Computed values

- HfZr5N5 (hafnium zirconium nitride) in C2/m, (100) surface plane, 9.6 Å film: BEEF-vdW (remark: doubtful: it includes the strain energy of another functional's geometry) surface energy 2.74 J/m²
- La3Rh2In3 intermetallic in C2/m, (010) surface plane, 7.2 Å film: HSEsol (remark: doubtful: it includes the strain energy of another functional's geometry) surface energy 1.24 J/m²